Computed values

Task: estimate the PBEsol on r²SCAN+rVV10 geometries result for a shorted MIM capacitor with a wurtzite Al0.67Sc0.33N(0001) dielectric and Al(111) electrodes (monodomain ferroelectric 10 cation layers thick, fcc Al strained to be commensurate with it, less abundant cation ordered into zigzag chains, sharp interfaces) (remark: the same calculation in HSE06 missed its lab check; an electrode reconstructed).
Answer: Φn (P pointing away from the interface) 0.72 eV, n-type Schottky barrier with polarisation pointing towards the interface 0.85 eV, hole Schottky barrier height with polarization pointing away from the interface 2.13 eV and EF − EV at the interface that the polarisation points towards 2.00 eV

Task: estimate the PBEsol on r²SCAN+rVV10 geometries result for the short-circuited Mo/o-Hf0.5Zr0.5O2/Mo heterostructure (polar Pca2_1 phase, all layers (001)-oriented) (tFE = 8 cation layers, cation-ordered, Mo (bcc) strained to the FE, abrupt interfaces, single domain, P referenced to Fm-3m fluorite) (remark: the same calculation in HSE06 missed its lab check; the electrode is strained by up to 5.6%).
Answer: Φn (P pointing away from the interface) 1.26 eV, n-type Schottky barrier with polarisation pointing towards the interface 1.51 eV, hole Schottky barrier height with polarization pointing away from the interface 2.78 eV and EF − EV at the interface that the polarisation points towards 2.53 eV

Q: What does PBEsol on r²SCAN+rVV10 geometries give for a zero-bias MIM junction of FE Hf0.5Zr0.5O2(111) (Pca2_1) with Ru(0001) on both sides (abrupt monodomain MFM stack, ordered alloy of 6 cation layers, hcp Ru strained to the ferroelectric, 1/2 additional O per terminal cation at the top electrode, P taken relative to cubic fluorite and pointing away from that electrode) (remark: the same calculation in HSE06 missed its lab check)?
A: The Φn (P pointing away from the interface) is 2.00 eV, the n-type Schottky barrier with polarisation pointing towards the interface is 1.78 eV, the hole Schottky barrier height with polarization pointing away from the interface is 2.01 eV and the EF − EV at the interface that the polarisation points towards is 2.23 eV.

Task: estimate the HSE06 band edges on the r²SCAN+rVV10 line-up result for a zero-bias MIM junction of FE Hf0.5Zr0.5O2(001) (Pca2_1) with W(110) on both sides (8 cation planes thick, ordered alloy, bcc W strained to fit the film, abrupt single-domain model, polarization counted from cubic fluorite, with W in place of all the outermost cations and 1 O added for each outermost cation at its top interface, polarized toward the top interface) (remark: this method missed its lab check).
Answer: Φn (P pointing away from the interface) 2.00 eV, n-type Schottky barrier with polarisation pointing towards the interface 1.83 eV, hole Schottky barrier height with polarization pointing away from the interface 3.78 eV and EF − EV at the interface that the polarisation points towards 3.94 eV

Q: What does r²SCAN+rVV10 give for an MFM capacitor at V = 0 (film: Pca21 Hf0.5Zr0.5O2 (001), both electrodes: TiN (111) with Ti termination) (8 cation planes across the film, ordered alloy, misfit taken up by straining the rock-salt TiN, abrupt single-domain approximation, P measured from cubic fluorite, 1/2 O inserted per terminal cation at the top interface, upward polarization) (remark: the same calculation in HSE06 missed its lab check)?
A: The Φn (P pointing away from the interface) is 0.89 eV, the n-type Schottky barrier with polarisation pointing towards the interface is 0.43 eV, the hole Schottky barrier height with polarization pointing away from the interface is 3.72 eV and the EF − EV at the interface that the polarisation points towards is 4.18 eV.